1. monoclinic ZrO2 (P21/c), Cl on the O site, charge +2, spin 1/2, on the O site with 3 Zr at a mean 2.09 Å, about C1 symmetry, nucleus: Zr with 6 O at 2.02 to 2.33 Å and 1 Cl at 2.45 Å, 2.33 Å from the atom with the most spin: DD-PBE0 on HSE06 geometries (remark: this charge is never the stable one; the isotropic part lacks core polarization) axial ⁹¹Zr hyperfine coupling b (A∥ = a + 2b) -0.88 MHz
2. HfZrO4 (Pc), Ti on Hf's site, polar orthorhombic phase, Hf and Zr in alternate (001) planes, charge -1, spin 1/2, about C1 symmetry, nucleus: Zr with 7 O at 2.05 to 2.25 Å, 3.42 Å from the atom with the most spin: PBEsol on HSE06 geometries (remark: hardly checked against measurements for such a metal; the isotropic part lacks core polarization) axial ⁹¹Zr hyperfine coupling b (A∥ = a + 2b) 0.02 MHz